[DFT-HSE06] CuBr (Fm-3m): formation energy from the elements = -0.35 eV per atom [experimental value: CuBr (F-43m): formation enthalpy -0.549 eV/atom (298 K)]
[DFT-PBEsol] RbWN2 (Fd-3m): net spin moment = 0.00 μ_B/atom
[DFT-r2SCAN] VCo2B (Pnma): net spin moment = 0.00 μ_B/atom
[r2SCAN+rVV10] Ba6 Cl1 F2 N3 (P-3m1): net spin moment = 0.00 μ_B/atom
[DFT-PBEsol] LaTc2Ga2B (P4/mmm): crystal density = 8.10 g/cm^3, total density of states (TDOS) at EF = 0.60 per eV per atom
[DFT-HSE06] Ag2 Fe1 Ga1 Te4 (P-4m2): calculated E_gap = 0.80 eV
[DFT-PBEsol] Ga1 Zn3 (P63/mmc): crystal density = 7.29 g/cm^3, total density of states (TDOS) at EF = 0.30 per eV per atom
[r2SCAN+rVV10] Ba3SnS (Pnma): crystal density = 4.52 g/cm^3, decomposition energy (negative if stable) = 39 meV atom⁻¹, cohesive energy (E_coh) = 4.06 eV per atom
[DFT-r2SCAN] Ni2 Sc1 Zr3 (Pmc21): net spin moment = 0.00 μ_B/atom
[r2SCAN+D3] BeC2H6 (Ibam): net spin moment = 0.00 μ_B/atom
[DFT-r2SCAN] Ag1 Ba2 O6 Tl2 (I4/mmm): crystal density = 7.73 g/cm^3, decomposition energy (negative if stable) = 56 meV atom⁻¹, cohesive energy (E_coh) = 4.01 eV per atom, total density of states (TDOS) at EF = 0.12 per eV per atom
[PET-OMAD, anharmonic (SCPH), static frequency at 300 K (on a structure that the potential relaxed and DFT didn't)] K1 Sb1 Sn3 Te5 (Cm), temperature: 300: static-limit frequency of the softest q = 0 optical phonon at 300 K from SCPH with a machine-learned force field = 26 cm^-1
[DFT-r2SCAN] Y2Ru2Te (P63/mmc): crystal density = 6.89 g/cm^3, decomposition energy (negative if stable) = 60 meV atom⁻¹, cohesive energy (E_coh) = 5.39 eV per atom, total density of states (TDOS) at EF = 0.57 per eV per atom
[r2SCAN+rVV10] KBr3 (Pnnm): calculated E_gap = 2.36 eV
[the Bethe-Salpeter equation (on r2SCAN's bands)] LiCN (lithium cyanide) (Pmmn), gap: G0W0: S1 exciton binding energy (BSE) = 2.385 eV, energy of the first bright exciton relative to the lowest singlet exciton = 0.000 meV, total oscillator strength per unit volume of the lowest-energy bright exciton = 1.67 per nm³, exciton singlet–triplet splitting = 1195.1 meV
[r2SCAN+rVV10] Pb3As2 (R-3m): formation energy from the elements = -0.10 eV per atom